| Compound | Case | Theory | Remark | Result |
|---|---|---|---|---|
| amorphous phase of In-Ga-Zn-O with 1:4:1 cation stoichiometry | O atom (bonded to 1 In, 2 Ga and 1 Zn; 3.37 Å from the defect) at an O vacancy (charge +2; the missing O was bonded to 3 In and 1 Ga; nearest metals In at 2.4 Å, In at 2.5 Å, In at 2.5 Å, Ga at 2.5 Å and Ga at 3.2 Å) | r2SCAN | not checked against measurements; a learned potential made the glass; includes a lasting rearrangement of the glass; without the cell's charged background, about 0.2 eV higher per unit of positive charge; with the core hole its sign may differ | initial-state O 1s binding-energy shift (relative to its element's mean in the defect-free film) 0.07 eV; initial-state O 1s binding-energy shift (relative to the same atom without the defect) -0.16 eV |
| amorphous indium-zinc oxide (1:3 In:Zn) | O atom (bonded to 4 Zn; 3.89 Å from the defect) at an O vacancy holding two H (charge 0; as two H on metals; the missing O was bonded to 1 In and 3 Zn; nearest metals In at 2.0 Å, Zn at 2.1 Å, Zn at 2.1 Å, Zn at 2.3 Å and In at 3.3 Å) | r2SCAN | not checked against measurements; a learned potential made the glass; with the core hole its sign may differ | initial-state O 1s binding-energy shift (relative to its element's mean in the defect-free film) -0.71 eV; initial-state O 1s binding-energy shift (relative to the same atom without the defect) -0.11 eV |
| amorphous gallium-zinc oxide (1:5 Ga:Zn) | O atom (bonded to 1 Ga and 2 Zn; 2.75 Å from the defect) at an O vacancy (charge +2; the missing O was bonded to 4 Zn; nearest metals Zn at 2.3 Å, Zn at 2.4 Å, Zn at 2.6 Å, Zn at 3.3 Å and Zn at 3.4 Å) | r2SCAN | not checked against measurements; a learned potential made the glass; without the cell's charged background, about 0.2 eV higher per unit of positive charge; with the core hole its sign may differ | initial-state O 1s binding-energy shift (relative to its element's mean in the defect-free film) -0.12 eV; initial-state O 1s binding-energy shift (relative to the same atom without the defect) 0.22 eV |
| amorphous phase of In-Ga-Zn-O with 1:3:6 cation stoichiometry | O atom (bonded to 1 In, 1 Ga and 2 Zn; 3.90 Å from the defect) at interstitial H (charge +1; as a hydroxyl; nearest metals Zn at 2.5 Å, Zn at 2.5 Å, Zn at 2.6 Å, Ga at 3.1 Å and In at 3.6 Å) | r2SCAN | not checked against measurements; a learned potential made the glass; includes a lasting rearrangement of the glass; without the cell's charged background, about 0.2 eV higher per unit of positive charge; with the core hole its sign may differ | initial-state O 1s binding-energy shift (relative to its element's mean in the defect-free film) 0.13 eV; initial-state O 1s binding-energy shift (relative to the same atom without the defect) 0.02 eV |
| amorphous Al₂O₃ MIM capacitor with Pt(111) electrodes | model's only O atom bonded to three Al and one Pt in the amorphous Al2O3 in a stack | PBEsol on r2SCAN geometries | atoms' shifts narrowly missed their lab check; one small model of the interface; the shift's zero is unsure by a few tenths of an eV | initial-state O 1s binding-energy shift (relative to the mean line 3 to 5.5 Å from the metal in the amorphous Al2O3) 0.51 eV |
| amorphous indium-gallium oxide (2:1 In:Ga) | O atom (bonded to 2 In and 1 Ga; to 3 In and 1 Ga without the defect; 3.54 Å from the defect) at an O vacancy holding two H (charge 0; as two H on metals; the missing O was bonded to 2 In and 1 Ga; nearest metals Ga at 1.9 Å, In at 2.0 Å, In at 2.1 Å, In at 3.4 Å and In at 3.8 Å) | r2SCAN | not checked against measurements; a learned potential made the glass; the structure isn't a minimum in HSE06; includes a lasting rearrangement of the glass; with the core hole its sign may differ | initial-state O 1s binding-energy shift (relative to its element's mean in the defect-free film) -0.29 eV; initial-state O 1s binding-energy shift (relative to the same atom without the defect) -0.29 eV |
| amorphous indium-zinc oxide (5:1 In:Zn) | O atom (bonded to 4 In; 3.88 Å from the defect) at interstitial H (charge +1; as a hydroxyl; nearest metals Zn at 2.4 Å, In at 2.6 Å, Zn at 2.7 Å, In at 2.7 Å and In at 2.8 Å) | r2SCAN | not checked against measurements; a learned potential made the glass; without the cell's charged background, about 0.2 eV higher per unit of positive charge; with the core hole its sign may differ | initial-state O 1s binding-energy shift (relative to its element's mean in the defect-free film) 0.16 eV; initial-state O 1s binding-energy shift (relative to the same atom without the defect) 0.14 eV |
| amorphous In-Ga-Zn oxide (In:Ga:Zn = 2:1:2) | O atom (bonded to 2 In, 1 Ga and 1 Zn; 3.35 Å from the defect) at interstitial H (charge -1; as a hydroxyl; nearest metals Ga at 2.3 Å, Ga at 2.5 Å, Ga at 2.6 Å, Zn at 2.6 Å and In at 2.6 Å) | r2SCAN | not checked against measurements; a learned potential made the glass; metals trap two of the electrons, and in HSE06 such forms are almost never as stable as charge +1; includes a lasting rearrangement of the glass; without the cell's charged background, about 0.2 eV higher per unit of positive charge; with the core hole its sign may differ | initial-state O 1s binding-energy shift (relative to its element's mean in the defect-free film) -0.23 eV; initial-state O 1s binding-energy shift (relative to the same atom without the defect) -0.07 eV |